First-principles data

CuTlInGa₃ in P4/nmm, no. 129 | linear response in r2SCAN | electron-phonon coupling constant λ 0.88
GeTe₂ in I4̄2d, no. 122 | HSE06 | computed smallest direct band-gap energy E_g,dir 1.59 eV
MgCuAu₂ in Fm3̄m, no. 225 | r2SCAN | flat-surface absorptance averaged over the solar spectrum 17 % | plasmonic quality factor −ε_1/ε_2 at 633 nm 2.21 | reflectance at 633 nm 82 % | visible light transmittance of a film 10 nm thick 37 % | reflectivity difference ΔR between polarisations at λ = 633 nm 0 points | ω_p,mid/ω_p,max (principal values) 1
NaZnP in P6₃/mmc, no. 194 | r2SCAN, of the electrons alone | refractive index 2.810 | refractive index anisotropy (Δn) 0.627